First-principles data

Cd₂ZnS₂Te [P3m1] | PET-OMAD-S (machine-learned potential) | C44: 16.03 GPa | Poisson's ratio (Hill): 0.351 | polycrystalline longitudinal sound velocity: 3.859 km s⁻¹ | v_t (polycrystal): 1.850 km s⁻¹ | Debye temperature (elastic): 209.8 K
YHfPt₄Ga₂ [P6̄m2] | PET-OMat-S (machine-learned potential) | C44: 44.46 GPa | Poisson's ratio (Hill): 0.346 | polycrystalline longitudinal sound velocity: 3.980 km s⁻¹ | v_t (polycrystal): 1.930 km s⁻¹ | Debye temperature (elastic): 245.4 K
PbSnSSe [R3m], -0.8% uniaxial strain along [1-100] | r2SCAN+rVV10 | V/N: 26.5 Å³/atom
Ca₃ZnAg₂ [P4/mmm] | TM | average DOS within approximately ±0.2 eV of the Fermi level: 0.770 states/eV per atom
AlB2-type niobium diboride [P6/mmm] | SevenNet-l3i5 (machine-learned potential) | V/N: 9.4 Å³/atom
CsZn₄BiAs₂ [P4/mmm], at 1.5 GPa | hybrid DFT (HSE06) | lowest optical phonon frequency at Γ (imaginary shown as negative): -37.94 cm-1
Rb₂BeO₂ [I4/mmm] | BEEF-vdW | E_f: -1.82 eV per atom
InGa₂NSb₂ [Cm] | DFT (r2SCAN) | lowest optical phonon frequency at Γ (imaginary shown as negative): 42.93 cm-1
Ta2NbC2Si [I4mm] | DFT (r2SCAN) | lowest optical phonon frequency at Γ (imaginary shown as negative): 91.90 cm-1
CsInSe₂ [I4̄m2] | MACE-MPA-0 (machine-learned potential) | bulk modulus K: 24 GPa
Pb₅S₂Te₃ [C2/m] | hybrid DFT (HSE06) | V/N: 31.1 Å³/atom
IGZO [R3m], -2% biaxial strain in the (11-20) plane | PBEsol on HSE06 bands+SOC | one-third of the trace of the electron mobility tensor at 300 K: 318.4 cm² V⁻¹ s⁻¹ | mean electron mobility in the plane of strain at 300 K: 304.1 cm² V⁻¹ s⁻¹ | mobility of electrons along the normal to the strained plane at T = 300 K: 346.8 cm² V⁻¹ s⁻¹ [experiment: InGaZnO4 (amorphous): electron mobility = 19 cm²/(V s) (Hall mobility, high-quality film, annealed at 400 C)]
Al3GaP2As2 [Pmm2] | DFT (r2SCAN) (remark: without LO-TO splitting) | highest Γ-point phonon frequency: 448 cm-1
Cs₂Ag₂HfSe₂S₂ [C2] | DD-RSH-CAM+SOC | theoretical bandgap: 3.68 eV
Sr₂Ca₂Mg₂AsP₃ [Cm], +0.75% shear strain between [001] and [010] | TPSS | theoretical minimum direct energy gap: 1.435 eV
zinc metasilicate [R3c] | MACE-MPA-0+D3(BJ) (machine-learned potential) | E_f: -2.25 eV per atom [experiment: ZnSiO3 (phase not stated): formation enthalpy = -1260 kJ/mol (298 K)]